Simulation summary

* InGaZnO₄ quenched into the amorphous state at 3 K ps⁻¹, In atom (with a share of the trapped electrons; neighbours O at 2.16, 2.30, 2.33 and 2.42 Å; nearest metal Zn at 2.66 Å; 3.46 Å from the defect) at interstitial H (charge -1; as a hydroxyl; nearest metals Zn at 2.3 Å, Zn at 2.6 Å, Zn at 2.6 Å, In at 2.7 Å and Zn at 2.9 Å): r²SCAN (remark: not checked against measurements; a learned potential made the glass; metals trap two of the electrons, and in HSE06 such forms are almost never as stable as charge +1; includes a lasting rearrangement of the glass; without the cell's charged background, about 0.2 eV higher per unit of positive charge; with the core hole its sign may differ) initial-state ΔBE(In 1s) vs. the In mean in the defect-free film 0.47 eV, initial-state In 1s core-level binding energy shift relative to the same atom in the defect-free structure 0.73 eV